Simulation summary

Formula, Symmetry, System, Functional, Remark, E_form [eV]
MnHf4, No. 87, "neutral point defect Hf_Mn, 25-atom cell, Hf-rich", HSE, doubtful: it includes the strain energy of another functional's geometry, 2.02
GeSiC, No. 1, "neutral point defect Si_Ge (site 1 of 4), 48-atom cell, from the pure elements", r²SCAN, -, -0.26
Ti4Co7Ge6, Im-3m, "neutral Co vacancy (4-fold site), 34-atom cell, from the pure elements", r²SCAN, -, 1.40
NbZrSb, No. 62, "neutral point defect V_Sb, 24-atom cell, from the pure elements", r²SCAN+D3(BJ)-ATM+SOC, doubtful: it includes the strain energy of another functional's geometry, 4.44
Sn2Ir2Mg, No. 59, "neutral point defect V_Ir (8-fold site), 30-atom cell, from the pure elements", r²SCAN+SOC, doubtful: it includes the strain energy of another functional's geometry, 0.96
Sn3CuAu2, No. 149, "neutral point defect Sn_i, 36-atom cell, from the pure elements", SCAN+rVV10, doubtful: it includes the strain energy of another functional's geometry, 0.94
CuRu6Ta5, No. 71, "neutral point defect V_Ta (site 1 of 3), 24-atom cell, from the pure elements", HSE, doubtful: it includes the strain energy of another functional's geometry, 2.27
Cu2Zr2GeSiAs2, No. 115, "neutral point defect V_Zr, 32-atom cell, from the pure elements", SevenNet-0 (machine-learned potential), -, 3.44
In4P2AsSb, No. 6, "neutral point defect Sb_In (site 7 of 8), 32-atom cell, from the pure elements", HSE, doubtful: it includes the strain energy of another functional's geometry, 2.18
Pb4S3Te, No. 38, "neutral point defect V_Te, 32-atom cell, from the pure elements", PET-OMat-S (machine-learned potential), -, 1.91
Ni5TiSi, No. 123, "neutral point defect V_Ni (11-fold site), 28-atom cell, from the pure elements", GGA-PBEsol, -, 1.88
WLi2F6, No. 162, "neutral point defect V_F, 27-atom cell, from the pure elements", r²SCAN, -, 6.00